According to PET-OMAD-S (machine-learned potential), wurtzite mercury(II) selenide(11-20) surface (6.5 Å thick film) has a surface energy of 0.17 J/m2. According to SCAN, GaAl<sub>2</sub>Sb<sub>3</sub>(11-20) surface (No. 156) (4.3 Å thick film) (remark: doubtful: it includes the strain energy of another functional's geometry) has a surface energy of 0.54 J/m2. According to SevenNet-l3i5 (machine-learned potential), rock-salt rubidium fluoride(001) surface (11.2 Å thick film) has a surface energy of 0.16 J/m2. According to PET-OMAD-S (machine-learned potential), the (0001) surface of α-quartz GeO2 (P3121) (5.8 Å film) has a surface energy of 1.71 J/m2.